rhombohedral ordered Sc0.5In0.5N (space group R-3m), ε_biax = +1.6% in the (0001) plane / optB86b-vdW / cell volume per atom: 12.3 Å^3/atom
rhombohedral RaB2H6 (space group R3m) / r2SCAN / εs: 7.7
KTlCu4Nb2S8 (space group Pm) / PBE0 / calculated minimum direct band gap: 3.348 eV
BaHSCl (space group P63mc) / HSE06+BSE / lowest direct exciton binding energy: 1.188 eV / n at 589 nm including e–h interaction: 2.006
hexagonal Ga3AuPt2Mg3 (space group P-62m) / PBEsol / cell volume per atom: 17.2 Å^3/atom
monoclinic Al4AgZnAu4Sr2 (space group C2/m), P = 1 GPa / PBEsol / electronic DOS in a window of about ±0.4 eV centered on the Fermi energy: 0.340 states/eV per atom
rhombohedral MoBa3O6 (space group R-3) / PBEsol / E_form: -2.62 eV atom⁻¹
trigonal Zn2CdS3 (space group P31m) / HSE06 / calculated minimum direct band gap: 2.824 eV